Simulation summary

HISS run on Cd5S2Se2Te (Cm), (010) surface, 8.6 Å film finished: E_vac − E_VBM = 6.6 eV
DFT (PBEsol) run on AuCs2H5 (No. 107), (100) facet, 12.4 Å film finished: E_vac − E_VBM = 3.1 eV
DFT-LDA run on ClHgTe (No. 2), isolated sheet, 2 layers finished: E_vac − E_VBM = 5.6 eV
MS2 run on InGaTe3 (P21/c), (010) surface, 8.1 Å film finished: E_vac − E_VBM = 5.5 eV